defect chalcopyrite manganese selenogallate was studied in HSE06, on the structure from r²SCAN, of the electrons alone, at long wavelengths, where its Δn equals 0.033 and its index of refraction (n) equals 2.474. Tl2SeCl6 (Fm-3m) was studied in HSEsol, of the electrons alone, at long wavelengths, where its Δn equals 0.000 and its index of refraction (n) equals 2.087. Within HSE06, on the structure from r²SCAN+U, of the electrons alone, at long wavelengths, FeMgCaNaSi4O12 (C2) is found to have a Δn of 0.042 and an index of refraction (n) of 1.721. SnHgNa2S4 (I-4) was studied in HSEsol, of the electrons alone, at long wavelengths, where its Δn equals 0.060 and its index of refraction (n) equals 2.106. Na4PbSi2Se6 (C2) was studied in r²SCAN, of the electrons alone, at long wavelengths, where its Δn equals 0.227 and its index of refraction (n) equals 2.354. SnTiO4 (I4_1md) was studied in r²SCAN, of the electrons alone, at long wavelengths, where its Δn equals 0.153 and its index of refraction (n) equals 2.316. Within r²SCANh, of the electrons alone, at long wavelengths, CaHfB2O6 (R-3) is found to have a Δn of 0.117 and an index of refraction (n) of 1.761. ferroelectric orthorhombic hafnium dioxide was studied in r²SCAN, of the electrons alone, at long wavelengths, where its Δn equals 0.052 and its index of refraction (n) equals 2.168. In the lab, HfO2 (phase not stated) shows a refractive index of 1.95 (infrared). hexagonal gallium sesquisulfide was studied in r²SCANh, of the electrons alone, at long wavelengths, where its Δn equals 0.029 and its index of refraction (n) equals 2.287. As measured, Ga2S3 (β, monoclinic, Cc) has a size of the birefringence of 0.0239 (single crystal). Within r²SCAN, of the electrons alone, at long wavelengths, Y3TaO7 (C2221) is found to have a Δn of 0.035 and an index of refraction (n) of 2.047. Zr6CeO14 (Pmm2) was studied in r²SCANh, of the electrons alone, at long wavelengths, where its Δn equals 0.094 and its index of refraction (n) equals 2.241. Within PBE0, of the electrons alone, at long wavelengths, BaSr4O5 (C2/m) is found to have a Δn of 0.000 and an index of refraction (n) of 1.853. Al2MoO6 (P42/mnm) was studied in HSE06, of the electrons alone, at long wavelengths, where its Δn equals 0.124 and its index of refraction (n) equals 2.177. chalcopyrite LiInSe2 (I-42d) was studied in r²SCAN, of the electrons alone, at long wavelengths, where its Δn equals 0.071 and its index of refraction (n) equals 2.317. In the lab, LiInSe2 (Pna21) shows a refractive index of 2.2522 (single crystal, at 10000 nm, middle principal value, as-grown crystal, n_Y). spinel Sc2ZnO4 was studied in r²SCANh, of the electrons alone, at long wavelengths, where its Δn equals 0.000 and its index of refraction (n) equals 1.981. Ca2VO3 (P-3m1) was studied in HSE06, on the structure from r²SCAN+U, of the electrons alone, at long wavelengths, where its Δn equals 0.030 and its index of refraction (n) equals 2.008.